Calculated properties

Formula, Space group, Theory, Result
Ti2Pt3Cu4, C2/m, r2SCAN, ε2 at 3 eV excluding the intraband (Drude) term 21; ε2 at 5 eV excluding the intraband (Drude) term 7.8
cesium tantalum vanadium sulfide CsTaVS5, "P-1, No. 2", r2SCAN+rVV10, heat of formation -1.2 eV per atom
intermetallic Hf5Pd3, "P4/mmm, No. 123", r2SCAN, heat of formation -0.5 eV per atom
barium cerium bromide BaCeBr6, "Cc, No. 9", r2SCAN+rVV10, n(Ba 5p) per atom summed over filled states 6.0; centroid of the occupied Ba 5p PDOS (E_VBM = 0) -11.37 eV; n(Ce 5d) per atom summed over filled states 2.0; n(Ce 4f) per atom summed over filled states 1.0; centroid of the occupied Ce 4f PDOS (E_VBM = 0) -0.71 eV; n(Br 4p) per atom summed over filled states 5.4
RbTaSi3O9, P-6c2, r2SCAN, n(Rb 4p) per atom summed over filled states 6.0; centroid of the occupied Rb 4p PDOS (E_VBM = 0) -8.22 eV; n(Ta 5d) per atom summed over filled states 2.3; centroid of the occupied Ta 5d PDOS (E_VBM = 0) -3.98 eV; n(Si 3p) per atom summed over filled states 0.9; centroid of the occupied Si 3p PDOS (E_VBM = 0) -4.52 eV
CaNiSb, Pnma, r2SCAN, mean Bader charge on calcium atoms 1.35 e; mean Bader charge on nickel atoms -0.48 e; mean Bader charge on antimony atoms -0.88 e
rubidium manganese chloride Rb3MnCl6, "P21/c, No. 14", r2SCAN+U+rVV10, electron effective mass m* 6.50 m_e
Ag6Ge2O7, "P21, No. 4", r2SCAN, Ge–O nearest-neighbor distance 1.74 Å; Ag–O nearest-neighbor distance 2.15 Å
intermetallic Ca3LaMg2, "Pmc21, No. 26", r2SCAN, μ_0M_s 0.022 T; electron spin polarisation at εF 2 %
barium lutetium rhenium oxide Ba4LuRe2O12, "R-3m, No. 166", r2SCAN, "n(Ba 5p) per atom summed over filled states 5.9; barium 5p band centre (filled states only, Fermi level at zero) -13.13 eV; n(Lu 5d) per atom summed over filled states 1.3; lutetium 5d band centre (filled states only, Fermi level at zero) -4.84 eV; n(Lu 4f) per atom summed over filled states 14; lutetium 4f band centre (filled states only, Fermi level at zero) -3.97 eV"
rubidium sodium copper fluoride Rb3Na2CuF9, "P-3m1, No. 164", r2SCAN, transport spin polarization -77 %
Li2Fe(CO3)(PO4), "P-1, No. 2", r2SCAN+U shifted to the HSE06 gap, "principal refractive index at 589 nm approximately along b* 1.67; refractive index at 589 nm nearly normal to the bc plane 1.71; n (λ = 589 nm, E at 9° to c) 1.81"
intermetallic Mg5ZrRh6, "Cmmm, No. 65", r2SCAN, unscreened plasma energy of the conduction electrons 5.30 eV; lowest bare plasma energy over all polarisations 5.12 eV; lowest plasmon frequency 14.84 eV; plasmonic quality factor −ε1/ε2 at 633 nm 0.17; absorptance averaged over the solar spectrum in the opaque limit 38 %; luminous transmittance T_lum for a 10 nm thin film 27 %
G-phase Hf6Co7Al16, -, r2SCAN, N(EF) 0.56 per eV per atom
magnesium cadmium sulfide MgCdS2, "P3m1, No. 156", HSE06, theoretical bandgap energy 2.7 eV
C3H6BiN9O, "P21/c, No. 14", r2SCAN+rVV10 shifted to the HSE06 gap, long-wavelength refractive index 2.01; clamped-ion dielectric permittivity ε(∞) 4.04; refractive index at 589 nm 2.10; long-wavelength birefringence 0.575; birefringence at 589 nm 0.658; V-number 15
LuYO2(O2), Cm, r2SCAN, effective electron mass at 36° to the c direction 2.1 m_e; electron effective mass along b 4.7 m_e; electron effective mass at 36° from the normal to the bc plane 5.4 m_e
C9H12CuN4O6, "P-1, No. 2", r2SCAN+rVV10, magnetic moment per atom 0.0 μB per atom
zirconium chromium iron carbide Zr2Cr4Fe3C3, "C2/c, No. 15", r2SCAN, m(Zr) -0.17 μB
K3RuCl2F6, P-3m1, r2SCAN shifted to the HSE06 gap, ordinary refractive index at 589 nm 2.44; nc(589 nm) 1.73
Sc2RuGa2, C2/m, r2SCAN, heat of formation -0.6 eV per atom
Sr2MgNiSn6, P-3m1, r2SCAN, theoretical band-gap energy (incl. SOC) 0.00 eV
CsBaPuO4, I4mm, r2SCAN, spacing between the uppermost valence band and the next one of like spin 0.24 eV
manganese tin fluoride MnSn2F6, "C2/c, No. 15", r2SCAN+U+rVV10, site-averaged Mn spin moment (incl. induced contributions) 5 μB